DFT results

formula & space group & case & functional & remark & defect formation energy [eV] \\
\hline
S2 Se2 Ta1 W1 & - & neutral point defect V_Se (next to 1 Ta and 2 W) in a sheet, 36-atom cell, from the pure elements & DFT (PBEsol) & doubtful: the cell isn't fully relaxed & 2.68 \\
rhombohedral Hf3 N8 Sc4 Zr1 & R-3m, #166 & neutral point defect Zr_Hf, 32-atom cell, from the pure elements & DFT (r2SCAN) & - & 0.04 \\
Zn2SnSi2O8 & C2/m & neutral H interstitial, 26-atom cell, from the pure elements & MS1 & doubtful: it includes the strain energy of another functional's geometry & 1.18 \\
tetragonal Mo2 Pt1 Ti1 & P42/mmc, #131 & neutral point defect V_Ti, 32-atom cell, from the pure elements & hybrid DFT (HSE06) & doubtful: it includes the strain energy of another functional's geometry & 2.48 \\